Simulation summary

| crystal | space group | system | functional | remark | ΔH_f [eV/atom] |
|---|---|---|---|---|---|
| B5NAs2Sb2 | R3m | - | LDA | doubtful: it includes the strain energy of another functional's geometry | 0.36 |
| Zn3Hg3Se5Te | C2/m | - | HSE06 | doubtful: it includes the strain energy of another functional's geometry | -0.25 |
| C6Cl4F8N2O6 | P-1 | - | HSE06+D3(BJ) | - | -0.80 |
| MgCdZn2O4 | R3m | - | r²SCAN | - | -1.81 |
| SrPtSn | P2_13 | - | PBEsol | - | -0.79 |
| Sr5CaLi4 | P4/mmm | - | r²SCAN | - | 0.01 |
| Be4ZnSe5 | I-4m2 | - | PBEsol | - | -0.76 |
| Hf2MoMn3 | R-3m | - | optB86b-vdW | - | -0.25 |
| Cr5W4 | P-3m1 | - | PBEsol | - | 0.06 |
| MgHg2ZnTe4 | R3m | R3m atomic arrangement with 30% mixed pairs | PBEsol+D3 | doubtful: it includes the strain energy of another functional's geometry | -0.27 |
| Sr2CrTaO6 | P4/mbm | ferromagnetic | PBEsol | - | -2.88 |
| alpha-BaZrP2O8 | C2/m | - | HSE06 | - | -3.06 |